Calculated properties

r²SCAN run on near-interfacial V_O in an amorphous Al2O3/InGaZn4O7 bilayer, both layers amorphous, 2.6 Å into the amorphous InGaZn4O7 from interface 2, total charge +1, reaction: H in the O vacancy → the vacancy + H on a nearby anion (remark: one path at one site in one model; the products have a lower arrangement; only H's modes are counted; not checked against measurements) finished: ZPE(TS) − ZPE(initial state), H isotope = -0.041 eV, forward-barrier shift from zero-point motion with deuterium = -0.029 eV, ZPVE correction to the reverse reaction barrier with H = -0.200 eV, ZPE correction to the reverse activation energy (D) = -0.142 eV, zero-point energy of the products minus that of the reactants, with hydrogen = 0.159 eV, ZPE correction to ΔE_rxn with D in place of H = 0.112 eV
r²SCAN run on SiO2/Si(110), Si dangling bond (backed by three Si, a centre of the Pb family) near the interface, 0.7 Å into the Si from interface 2, total charge 0, reaction: Si• + H2O → Si-OH + H (remark: one path at one site in one model; the bonds that change differ from those named; the released atom ends up bonded, not free; the products have a lower arrangement; only H's modes are counted; not checked against measurements) finished: ZPE(TS) − ZPE(initial state), H isotope = -0.220 eV, forward-barrier shift from zero-point motion with deuterium = -0.156 eV, ZPVE correction to the reverse reaction barrier with H = -0.074 eV, ZPE correction to the reverse activation energy (D) = -0.052 eV, zero-point energy of the products minus that of the reactants, with hydrogen = -0.147 eV, ZPE correction to ΔE_rxn with D in place of H = -0.104 eV
r²SCAN run on a Si dangling bond (backed by two C and one N) near the interface of nitrided SiO2 on 4H-SiC(11-20), 0.6 Å into the 4H-SiC from interface 1, total charge 0, reaction: Si-H + H2O → Si-OH + H2 (remark: one path at one site in one model; only H's modes are counted; not checked against measurements) finished: ZPE(TS) − ZPE(initial state), H isotope = -0.153 eV, forward-barrier shift from zero-point motion with deuterium = -0.108 eV, ZPVE correction to the reverse reaction barrier with H = -0.034 eV, ZPE correction to the reverse activation energy (D) = -0.024 eV, zero-point energy of the products minus that of the reactants, with hydrogen = -0.119 eV, ZPE correction to ΔE_rxn with D in place of H = -0.084 eV
r²SCAN run on near-interfacial V_O in an amorphous SiO2/InGaZnO4 bilayer, both layers amorphous, 1.3 Å into the amorphous SiO2 from interface 2, total charge +1, reaction: among the atoms of Si-H-Si, a step that breaks In-O, Zn-O, Zn-O, O-Si and Si-H and forms In-O, Zn-O, Si-Si and O-H (remark: one path at one site in one model; a more direct path may be much lower; the products have a lower arrangement; only H's modes are counted; not checked against measurements) finished: ZPE(TS) − ZPE(initial state), H isotope = -0.081 eV, forward-barrier shift from zero-point motion with deuterium = -0.057 eV, ZPVE correction to the reverse reaction barrier with H = -0.128 eV, ZPE correction to the reverse activation energy (D) = -0.091 eV, zero-point energy of the products minus that of the reactants, with hydrogen = 0.047 eV, ZPE correction to ΔE_rxn with D in place of H = 0.033 eV
r²SCAN run on SiO2 on biaxially strained Si0.75Ge0.25(001) (in-plane lattice constant of Si), Si dangling bond (backed by two Si and one Ge, a centre of the Pb family) near the interface, 0.9 Å into the Si0.75Ge0.25 from interface 1, total charge -1, reaction: Si-H + H in a bond of the channel → bare Si + H2 (remark: one path at one site in one model; the bonds that change differ from those named; the products have a lower arrangement; only H's modes are counted; the same calculation in HSE06 missed its lab check) finished: ZPE(TS) − ZPE(initial state), H isotope = -0.107 eV, forward-barrier shift from zero-point motion with deuterium = -0.076 eV, ZPVE correction to the reverse reaction barrier with H = -0.057 eV, ZPE correction to the reverse activation energy (D) = -0.041 eV, zero-point energy of the products minus that of the reactants, with hydrogen = -0.050 eV, ZPE correction to ΔE_rxn with D in place of H = -0.035 eV